Calculated properties

Task: estimate the PW91 result for the (100) surface of AlSb (I-4m2) (10.9 Å film).
Answer: D(E) averaged from about 0.2 eV below to about 0.2 eV above E_F 0.429 states/eV per atom

Q: What does rev-vdW-DF2 give for the AlB2-type LuB2 (11-20) surface (thickness t = 9.6 Å) (remark: doubtful)?
A: The D(E) averaged from about 0.2 eV below to about 0.2 eV above E_F is 0.422 states/eV per atom.